First-principles data

Compound  Functional  Remark  Thermochemical threshold at 0 K [eV]
Cl⁻ production by DEA to gas-phase NbCl$_{4}$ with NbCl$_{3}$ as the neutral fragment  r2SCAN-D4//ωB97X-D3(BJ)  not checked against measurements  0.68
gas-phase ion-pair formation e⁻ + SnCl(NMe2)2 → Sn(NMe2)2⁺ + Cl⁻ + e⁻  ωB97M-V//ωB97X-D3(BJ)  not checked against measurements  5.79
the gas-phase dissociative ionization e⁻ + GeH2(iBu) → GeH(iBu) + H⁺ + 2 e⁻  PBE0-D3(BJ)//ωB97X-D3(BJ)  not checked against measurements  16.02
gas-phase ion-pair formation e⁻ + GeMe2I2 → GeMeI2⁻ + CH3⁺ + e⁻  B2GP-PLYP-D3(BJ)//ωB97X-D3(BJ)  not checked against measurements  9.91